Compound; Space group; System; Theory; Calculated energy gap [eV]; experiment
chalcopyrite AgInS2; I-42d; on the r2SCAN structure; G0W0 from r2SCAN; 1.71; band gap 1.88 eV (chalcopyrite, 300 K, direct)